First-principles data

According to r2SCAN with semicore states, an O atom (bonded to 3 In and 1 Zn at 1.97 to 2.29 Å) in amorphous InGaZnO4 generated with a cooling rate of 3 K/ps (non-defective cell, melt-quench realization 4) (remark: such values missed their lab check; a learned potential made the glass) has a quadrupole coupling C_Q of ¹⁷O of -1.56 MHz.